{"compound": "InMgCuTe3", "space_group": "Cc", "system": "temperature: 300, grain: 20, mass of: Mg, mass: 89.0", "method": "Boltzmann equation in r2SCAN, with Mg's mass set to 89", "average lattice thermal conductivity at 300 K for a grain size of 20 nm (BTE, r2SCAN, atomic mass of one element modified) [W/mK]": 1.40}
{"compound": "chalcopyrite SnMgP2", "system": "temperature: 300, grain: 20, mass of: Mg, mass: 112.4", "method": "Boltzmann equation in r2SCAN+rVV10, with Mg's mass set to 112.4", "average lattice thermal conductivity at 300 K for a grain size of 20 nm (BTE, r2SCAN, atomic mass of one element modified) [W/mK]": 3.36}
{"compound": "HoNaSe2", "space_group": "R-3m", "system": "temperature: 300, grain: 20, mass of: Na, mass: 6.9", "method": "Boltzmann equation in r2SCAN, with Na's mass set to 6.9", "average lattice thermal conductivity at 300 K for a grain size of 20 nm (BTE, r2SCAN, atomic mass of one element modified) [W/mK]": 1.87}
{"compound": "Zn2TeSe", "space_group": "R3m", "system": "temperature: 300, grain: 20, mass of: Zn, mass: 24.3", "method": "Boltzmann equation in r2SCAN+rVV10, with Zn's mass set to 24.3", "average lattice thermal conductivity at 300 K for a grain size of 20 nm (BTE, r2SCAN, atomic mass of one element modified) [W/mK]": 3.92}
{"compound": "SrZn2BeO4", "space_group": "I-42m", "system": "temperature: 300, grain: 20, mass of: Sr, mass: 24.3", "method": "Boltzmann equation in r2SCAN, with Sr's mass set to 24.3", "average lattice thermal conductivity at 300 K for a grain size of 20 nm (BTE, r2SCAN, atomic mass of one element modified) [W/mK]": 3.61}
{"compound": "Zn2HgMg2Se5", "space_group": "C2", "system": "temperature: 300, grain: 20, mass of: Hg, mass: 65.4", "method": "Boltzmann equation in r2SCAN, with Hg's mass set to 65.4", "average lattice thermal conductivity at 300 K for a grain size of 20 nm (BTE, r2SCAN, atomic mass of one element modified) [W/mK]": 1.29}
{"compound": "Lu2BaO4", "space_group": "Pnma", "system": "temperature: 300, grain: 20, mass of: Ba, mass: 40.1", "method": "Boltzmann equation in r2SCAN, with Ba's mass set to 40.1", "average lattice thermal conductivity at 300 K for a grain size of 20 nm (BTE, r2SCAN, atomic mass of one element modified) [W/mK]": 3.08}
{"compound": "SrLu2O4", "space_group": "Cmcm", "system": "temperature: 300, grain: 20, mass of: Lu, mass: 45.0", "method": "Boltzmann equation in r2SCAN, with Lu's mass set to 45", "average lattice thermal conductivity at 300 K for a grain size of 20 nm (BTE, r2SCAN, atomic mass of one element modified) [W/mK]": 4.52}
{"compound": "CaGa10O16", "space_group": "R3m", "system": "temperature: 300, grain: 20, mass of: Ca, mass: 24.3", "method": "Boltzmann equation in r2SCAN, with Ca's mass set to 24.3", "average lattice thermal conductivity at 300 K for a grain size of 20 nm (BTE, r2SCAN, atomic mass of one element modified) [W/mK]": 2.11}
{"compound": "AlGa2N3", "space_group": "Cmc21", "system": "temperature: 300, grain: 20, mass of: Al, mass: 69.7", "method": "Boltzmann equation in r2SCAN, with Al's mass set to 69.7", "average lattice thermal conductivity at 300 K for a grain size of 20 nm (BTE, r2SCAN, atomic mass of one element modified) [W/mK]": 18.27}
{"compound": "La3YO6", "space_group": "Ia-3", "system": "temperature: 300, grain: 20, mass of: Y, mass: 45.0", "method": "Boltzmann equation in r2SCAN, with Y's mass set to 45", "average lattice thermal conductivity at 300 K for a grain size of 20 nm (BTE, r2SCAN, atomic mass of one element modified) [W/mK]": 2.02}
{"compound": "rocksaline MoMgN2", "system": "temperature: 300, grain: 20, mass of: Mg, mass: 96.0", "method": "Boltzmann equation in r2SCAN+rVV10, with Mg's mass set to 96", "average lattice thermal conductivity at 300 K for a grain size of 20 nm (BTE, r2SCAN, atomic mass of one element modified) [W/mK]": 12.25}
{"compound": "HgMgSi2P4", "space_group": "I-4", "system": "temperature: 300, grain: 20, mass of: Hg, mass: 24.3", "method": "Boltzmann equation in r2SCAN, with Hg's mass set to 24.3", "average lattice thermal conductivity at 300 K for a grain size of 20 nm (BTE, r2SCAN, atomic mass of one element modified) [W/mK]": 3.85}
{"compound": "calcium scandate (CaSc2O4)", "space_group": "Pnma", "system": "temperature: 300, grain: 20, mass of: Sc, mass: 175.0", "method": "Boltzmann equation in r2SCAN, with Sc's mass set to 175", "average lattice thermal conductivity at 300 K for a grain size of 20 nm (BTE, r2SCAN, atomic mass of one element modified) [W/mK]": 3.02}
{"compound": "Sc2ZnO4 spinel", "system": "temperature: 300, grain: 20, mass of: Sc, mass: 102.9", "method": "Boltzmann equation in r2SCAN, with Sc's mass set to 102.9", "average lattice thermal conductivity at 300 K for a grain size of 20 nm (BTE, r2SCAN, atomic mass of one element modified) [W/mK]": 3.87}
{"compound": "CaSrP2", "space_group": "P-62m", "system": "temperature: 300, grain: 20, mass of: Sr, mass: 40.1", "method": "Boltzmann equation in r2SCAN, with Sr's mass set to 40.1", "average lattice thermal conductivity at 300 K for a grain size of 20 nm (BTE, r2SCAN, atomic mass of one element modified) [W/mK]": 2.22}